compound; space group; theory; result
C2 In2 Ti3 V1; No. 156; r2SCAN; "nearest-neighbour V–C distance 2.06 Å; nearest-neighbour Ti–C distance 2.11 Å; nearest-neighbour V–In distance 2.93 Å; nearest-neighbour Ti–In distance 3.02 Å"
Ba4 Ca1 Te5; No. 166; r2SCAN+rVV10; "nearest-neighbour Ca–Te distance 3.28 Å; nearest-neighbour Ba–Te distance 3.49 Å"